First-principles data

- surface reaction Ta(CH$_3$O)$_2$(NH$_2$)* → Ta(CH$_3$O)(NH$_2$)* + CH$_3$O* on the N termination of ε-phase TaN(10-11): rev-vdW-DF2 length of the breaking Ta-O bond in the transition state 3.10 Å, rigid-slab imaginary frequency at the first-order saddle point, given as a positive number 95 cm^-1, transition-state net Bader charge of the adsorbate 0.11 e, ZPE correction to E$_a$,fwd -0.04 eV
- rebonded SB-stepped Si(001)-2×1 surface (otherwise bare), reaction SiCl3* → SiCl2* + Cl* (decomposition of an adsorbed fragment; the group's Cl moves to a surface Si atom that is two bonds from its site, and its Si atom bonds to a surface Si atom that is bonded to its site) at two neighbouring rebonded atoms at a step's foot (Si-SiCl3 and Si-Cl), 4.73 nm² cell: r2SCAN+rVV10 (remark: not checked against measurements; a bare dimer is flat rather than buckled in some state; its electronic state is in doubt; the steps were kept buckled, though a level form with spins is lower in some methods) reaction energy (negative = exothermic) -0.47 eV, reaction energy to the product at the most stable site found -1.02 eV
- ζ-diniobium pentoxide, W interstitial: DD-RSH-CAM (remark: a lower state may be missing; an unsure finite-size correction; the guest may have taken a host atom's site; this method missed its lab check on levels) ZPL position for hole capture by a center of charge +5 3.12 eV, lattice reorganization energy λ (h⁺ capture, initial q = +5) 1.36 eV, average vibrational quantum for hole capture by a center of charge +5 83 meV, S (Huang–Rhys, lower bound) for h⁺ capture at q = +5 16.4, classical activation energy for non-radiative capture of a hole by the defect with charge +5 0.57 eV, PL peak position for radiative hole capture by the +5 charge state 1.76 eV
- baddeleyite-type hafnium(IV) oxide, defect pair of a vacancy on the O sublattice and Mg at the Hf position, on the O site with 3 Hf neighbours at a mean 2.08 Å, net spin 1 μB at charge +1 and 0 μB at charge 0: r2SCAN meta-GGA (remark: one charge is never the lowest (negative U); such energies were too low in their lab check) vertical emission energy for radiative electron capture at charge state +1 3.27 eV
- step CH$_3$OH* → CH$_2$OH* + H* on COD-precovered Ru(0001) (1.3 COD/nm²), 1.59 nm² cell, cod: 1,5-cyclooctadiene: r2SCAN+rVV10//rev-vdW-DF2 (remark: the same calculation in rev-vdW-DF2 missed its lab check on clean surfaces' barriers; any barrier to entering the layer is left out) transition-state energy referenced to the vapour-phase reactant 0.04 eV
- β-Ga$_2$O$_3$(010) slab with a fluorinated surface holding 11.6 F per nm², ligand transfer F* + CCl4 → Cl* + CFCl3, which hands Cl to a top Ga atom (originally bonded to 3 F and 2 O), 1.37 nm² cell: r2SCAN+rVV10 (remark: not checked against measurements; the ligand ends on another atom; the surface is metastable, as it has a lower form) ΔE$_r$ from the lowest-energy bound state found to the separated products 0.66 eV
- rock salt AlN with Zn on 12.5% of the cation sites and Sn on 12.5% of the cation sites, stress-free, one quasi-random Al36Zn6Sn6N48 cell: HSE06 on r2SCAN+rVV10 geometries (remark: not checked against measurements) valence band edge relative to the wurtzite VBM, with levels aligned at the anions 0.03 eV, ΔE$_c$ relative to wurtzite (anion-aligned) 1.16 eV
- α-quartz silicon(IV) oxide, defect pair of a K interstitial and Al at the Si position, charge +1, spin 1/2, about C1 symmetry, nucleus: O with 2 Si at 1.61 to 1.62 Å, 2.56 Å from the atom with the most spin: HSE06 hybrid DFT (remark: HSE06, which gave the structure, may spread the hole too far) integrated p spin density inside the atomic PAW sphere 0.046 electrons
- α-aluminum(III) oxide [R-3c], defect pair of a vacancy on the O sublattice and Y at the Al position, charge -1, spin 1/2, about C1 symmetry, nucleus: Al with 5 O at 1.87 to 2.05 Å, 3.03 Å from the atom with the most spin: PBEsol on HSE06 geometries quadrupole coupling constant C$_Q$(²⁷Al) -4.79 MHz, spin density integrated over the atom's Voronoi cell 0.001 electrons
- GaN(0001) (0.75 ML OH and 0.25 ML H$_2$O filling the Ga top sites) + 1.9 HCl adsorbed per nm², removal of one surface atom as NH3(g), 1.05 nm² cell: r2SCAN+rVV10 (remark: not checked against measurements; a rebuilt layer, which a real surface needn't reach; an upper bound; the polar slab has an unscreened field; the starting surface has a lower form) removal energy at the easiest site found, with any ligands taken from the surface 1.07 eV
- the aqueous cleavage of the Si-Si bond of SiF-Si at a corner of a ten-atom cage cut from silicon and capped with H, as on a (111) face (a cluster model of silicon) by acid hydrolysis with H3O⁺, 3 further explicit waters, etchant at 1 mol/L, a second alternative to the lowest path found, associative path: r2SCAN-D4/SMD//B3LYP-D4 (remark: this method missed its lab check; a structure keeps a stray imaginary mode; probably too high, as the hydronium must stay beside the bond) overall free-energy barrier ΔG‡ (25 °C, largest climb from the reactants or any earlier minimum) 164.7 kJ mol⁻¹
- bare AlN(10-10), C atom (in C2H6N; bonded to 3 H and N; one of 2 alike) of reacted Ta(NMe2)5 (split into C8H24N4Ta (on Al and N) and C2H6N (on Al)), coverage 0.59 per nm²: r2SCAN ΔSCF on r2SCAN+rVV10 geometries (remark: not checked against measurements; other products may be lower) C 1s core-level shift vs. C bonded to 3 H and N in gas-phase Ta(NMe2)5 -0.56 eV, initial-state part of the C 1s shift (relative to C bonded to 3 H and N in gaseous Ta(NMe2)5) 0.45 eV, final-state (screening) part of the C 1s shift (relative to C bonded to 3 H and N in gaseous Ta(NMe2)5) -1.01 eV
- single Co impurity atom in glassy SiO$_2$ with 1 OH group to 6 Si, charge +1, mean over cells: HSE06 on r2SCAN geometries (remark: not checked against measurements; the glass is a bond-switching model) barrier to diffuse 10 Å from its lowest-energy site 0.88 eV
- alpha-quartz GeO2 [P3121], F on O's site next to F on O's site, charge -1, spin 1/2, about C1 symmetry, nucleus: Ge with 2 O at 1.82 Å, 1 F at 1.83 Å and 1 Ge at 2.67 Å, with the most spin: PBEsol on HSE06 geometries (remark: this charge is never the stable one; the isotropic part lacks core polarization) isotropic hyperfine coupling A$_{iso}$ of the ⁷³Ge nucleus -581 MHz, ⁷³Ge anisotropic hf coupling A$_{aniso}$ (A∥ = A$_{iso}$ + 2A_aniso) -7.30 MHz
- sinoite (disilicon dinitride oxide), Cr at the Si position, charge -1, spin 3/2, about C1 symmetry, nucleus: Cr with 1 O at 1.84 Å and 3 N at 1.91 to 1.92 Å, part of the defect and with the most spin: DD-PBE0 on HSE06 geometries spin density integrated over the atom's Voronoi cell 2.778 electrons
- amorphous indium-zinc oxide (2:1 In:Zn), O atom (neighbours In at 2.16 Å (which has 6 O), In at 2.19 Å (6 O), In at 2.20 Å (6 O), In at 2.39 Å (5 O)), defect-free, quenched sample 5, 1 eV broadening, energy scale calibrated to ZnO's measured peak: r2SCAN with half a core hole (remark: such values missed their lab check; a learned potential made the glass) oxygen K-edge photoabsorption onset (defined by σ reaching 0.25 Mb) 530.81 eV, E$_{centroid}$ (O K-edge XAS, 528–548 eV) 538.25 eV, photon energy of the 1st of 3 absorption maxima at the oxygen K edge 532.8 eV, O K-edge absorption peak energy (2nd of 3 peaks) 537.2 eV, O K-edge XAS peak energy E$_{peak}$ (3rd of 3) 538.8 eV
- the reaction Ir(acac)(CO)2* → Ir(CH3C(O)CC(CH3)O)(CO)2* + H* on Ir(211) precovered with 1.6 acac per nm², 1.82 nm² cell, acac: acetylacetonate: harmonic transition-state theory on optB88-vdW//rev-vdW-DF2 (remark: the same calculation in rev-vdW-DF2 missed its lab check on clean surfaces' barriers; the layer rearranges into a higher form than its reference, and a lower one may exist; the layer has a lower arrangement that the search missed; the search may have missed a lower arrangement of the layer; may be too fast, as any rise to the separated fragments isn't counted) base-10 logarithm of the forward reaction rate constant in s⁻¹ at 200 °C 9.3, base-10 logarithm of the forward reaction rate constant in s⁻¹ at 300 °C 10.1, base-10 logarithm of the forward reaction rate constant in s⁻¹ at 400 °C 10.6
- hafnium zirconate (HfZrO$_4$) [Pc], defect pair of a H interstitial and W at the Hf position, net spin 2 μB at charge -1 and 1 μB at charge -2, in a metastable form at charge -2: HISS (remark: the host also self-traps holes; such values missed their lab check) emission linewidth at 0 K for hole capture by the -2 charge state 0.49 eV
- zinc-blende CdTe [F-43m], Pb on Cd's site, net spin 1 μB at charge +1 and 0 μB at charge 0: DD-r2SCAN + one-dimensional multiphonon theory with HSE06 coupling (remark: other routes probably dominate; depends on where the coupling is taken; such values missed their lab check badly, and real capture can be far faster) hole capture cross section by direct multiphonon emission at 300 K for the defect in charge state 0 2.6e-20 cm²
- hydroxylated hexagonal La2O3(0001), with 10.0 OH per nm², O atom (in C2H3O2; bonded to C, and to La of the surface; accepting an H bond from O) of the adsorbed product of the step OH* + AcOH → OAc* + H2O, coverage 0.83 per nm²: r2SCAN ΔSCF on r2SCAN+rVV10 geometries (remark: not checked against measurements; one of several forms of this termination; the surface is metastable, as it has a lower form; the product may have lower forms; a little less sure, as it converged slowly) O 1s core-electron binding energy shift (ΔCEBE) relative to O bound to C in an isolated AcOH molecule -2.48 eV, final-state term of ΔBE(O 1s) vs. gas-phase AcOH (reference O bonded to C) -1.79 eV
- amorphous indium-zinc oxide (1:5 In:Zn), O atom (neighbours Zn at 1.88 Å (which has 4 O), Zn at 1.94 Å (5 O), Zn at 1.98 Å (4 O), Zn at 2.01 Å (4 O)), defect-free, quenched sample 4, 1 eV broadening, energy scale calibrated to ZnO's measured peak: r2SCAN with a full core hole (remark: such values missed their lab check; a learned potential made the glass) oxygen K-edge photoabsorption onset (defined by σ reaching 0.25 Mb) 532.05 eV, E$_{centroid}$ (O K-edge XAS, 528–548 eV) 538.89 eV, photon energy of the 1st of 4 absorption maxima at the oxygen K edge 533.7 eV, O K-edge absorption peak energy (2nd of 4 peaks) 537.4 eV, O K-edge XAS peak energy E$_{peak}$ (3rd of 4) 540.2 eV, position of the 4th of 4 absorption peaks at the O K edge 545.1 eV
- CuAl2 [I4/mcm], free-standing 3.11 nm thick (110) film, 29 atomic layers, both faces Al-terminated and cut 1.35 Å above the next Al layer, with 4.9 N atoms/nm² adsorbed in an ordered layer on the top face, 300 K, current along [001]: r2SCAN meta-GGA (remark: not checked against measurements) Sharvin conductance per unit width 24.3 G₀/nm, ballistic conductance per unit area 0.607 ×10¹⁵ S/m², conductance per unit cross section relative to bulk in the ballistic limit 0.544, conductivity ratio σ/σ$_{bulk}$ assuming equal, constant relaxation times 0.379, ballistic conductance ratio G/G$_{clean}$ (same crystallographic direction) 0.689
- amorphous In2O3, O atom (bonded to 3 In; 3.61 Å from the defect) at an O vacancy holding one H (charge +1; as H on metal; the missing O was bonded to 4 In; nearest metals In at 2.0 Å, In at 2.1 Å, In at 2.2 Å, In at 2.9 Å and In at 3.5 Å): r2SCAN meta-GGA (remark: such values missed their lab check; a learned potential made the glass) C_Q (e²qQ/h) of ¹⁷O 5.46 MHz, quadrupole asymmetry parameter η 0.34
- F on N's site with added H near the interface of SiO2 on the polar faces of GaN, 3.2 Å into the GaN from interface 1, the Ga face, (0001), of GaN against SiO2: r2SCAN meta-GGA (remark: one site in one model; a metastable level in HSE06; an unsure charge correction; its depth differs with its charge; the same calculation in HSE06 missed its lab check) (+3/+2) charge transition level above the VBM of GaN 2.18 eV